* hydrolytic splitting of the silicon–oxygen bond of SiF<sub>3</sub>-OH with water as solvent, 3 further explicit waters, in pure water, associative path: LC-ωPBE-D3(BJ)/SMD//B3LYP-D4 (remark: this method missed its lab check; in ωB97M-V/SMD it lies below a neighboring minimum, so is no barrier from that side) Gibbs energy of the second transition state relative to the separated reactants (H transfer, 25 °C) -1.1 kJ/mol
* cleavage of the Si–O bond in Si(CH<sub>3</sub>)(OH)<sub>2</sub>-OH, a molecular model of low-k organosilicate glass, by aqueous HF, 3 further explicit waters, etchant at 1 mol/L, associative path: PBE0-D3(BJ)/SMD//B3LYP-D4 (remark: this method missed its lab check; in ωB97M-V/SMD it lies below a neighboring minimum, so is no barrier from that side) Gibbs energy of the second transition state relative to the separated reactants (2 H transfers, 25 °C) 62.2 kJ/mol, Gibbs energy of the third transition state relative to the separated reactants (Si-O breaks, 25 °C) 32.7 kJ/mol
* HF-mediated Si–Ge bond scission in the SiGe model cluster Si(GeH<sub>3</sub>)<sub>3</sub>-GeH<sub>3</sub> in water, 3 further explicit waters, etchant at 1 mol/L, associative path: LC-ωPBE-D3(BJ)/SMD//B3LYP-D4 (remark: this method missed its lab check; no saddle was found, so a constrained structure stands in for it) Gibbs energy of the second transition state relative to the separated reactants (Si-Ge breaks, 25 °C) 144.1 kJ/mol
* Si-O bond cleavage in Si(OH)<sub>3</sub>-OH by NH<sub>3</sub> in aqueous solution, 3 further explicit waters, etchant at 1 mol/L, associative path: PBE0-D3(BJ)/SMD//B3LYP-D4 (remark: this method missed its lab check; in ωB97M-V/SMD it lies below a neighboring minimum, so is no barrier from that side) Gibbs energy of the second transition state relative to the separated reactants (2 H transfers, 25 °C) 96.1 kJ/mol, Gibbs energy of the third transition state relative to the separated reactants (Si-O breaks and H transfer, 25 °C) 102.9 kJ/mol
* aqueous cleavage of the Si-O bond of Si(CH2SiH3)(OH)2-OSiH3 (a cluster model of a low-k film or a silane's monolayer) by HF, 3 further explicit waters, etchant at 1 mol/L, associative path: PBE0-D3(BJ)/SMD//B3LYP-D4 (remark: this method missed its lab check; in ωB97M-V/SMD it lies below a neighboring minimum, so is no barrier from that side) Gibbs energy of the second transition state relative to the separated reactants (H transfer, 25 °C) 52.2 kJ/mol, Gibbs energy of the third transition state relative to the separated reactants (Si-O breaks, 25 °C) 48.5 kJ/mol
* the aqueous cleavage of the Si-Si bond of SiH2(SiH3)-SiH3 (a cluster model of silicon) by HO2⁻ (keeping its O-O bond), 3 further explicit waters, etchant at 1 mol/L, associative path: PBE0-D3(BJ)/SMD//B3LYP-D4 (remark: this method missed its lab check; no saddle was found, so a constrained structure stands in for it) Gibbs energy of the second transition state relative to the separated reactants (Si-Si breaks, 25 °C) 73.8 kJ/mol
* Si–Si backbond rupture by F⁻ in an aqueous medium at a Si(100) site modeled as Si(OH)F-Si on an edge of a Si10 cage with H termination, 3 further explicit waters, etchant at 1 mol/L, associative path: LC-ωPBE-D3(BJ)/SMD//B3LYP-D4 (remark: this method missed its lab check; no saddle was found, so a constrained structure stands in for it) Gibbs energy of the second transition state relative to the separated reactants (Si-Si breaks, 25 °C) 51.4 kJ/mol
* Si–C bond cleavage by aqueous F⁻ in the low-k organosilicate cluster model SiF<sub>3</sub>-CH<sub>3</sub>, 1 further explicit water, etchant at 1 mol/L, associative path: r2SCAN-D4/SMD//B3LYP-D4 (remark: this method missed its lab check; the vibrations don't confirm a saddle; with so few waters the separated reactants lie too high, so the etchant seems too reactive) Gibbs energy of the second transition state relative to the separated reactants (Si-O forms, 25 °C) -9.9 kJ/mol